Computed values

[DFT (PBEsol)] Ca2Pt2Cd (010) surface (Immm, No. 71), film thickness 5.8 Å: computed band gap = 0.00 eV
[MGGAC] Ca5InSi2 (Fmmm, No. 69), neutral In_Si, 32 atoms per supercell (remark: doubtful: the average over energy may be far from the value at the Fermi level itself, and can even change the other way): DOS within ~0.4 eV of EF = 0.552 states/eV per atom
[DFT (PBEsol)] SrCuMnTe3 (P2_1/m, No. 11): bulk modulus B0 = 37 GPa
[HISS] Co5Al6 (C2/m, No. 12), Pt_Co (14-fold site), substitution level 1/15: DOS within ~0.4 eV of EF = 0.230 states/eV per atom